First-principles data

When Mg3Zn3SSe5 (space group P3m1) (on the lattice of Cd3Zn3SSe5) is calculated with LAK, the calculated band-gap energy is 2.6 eV.